First-principles data

Crystal	System	Functional	Bader charge of Cs [e]	Shortest Cs-Se distance [Å]
single Cs atom on freestanding pristine monolayer MoSe$_{2}$ in the 1H phase	where the adatom comes to rest	r²SCAN+rVV10	0.90	3.52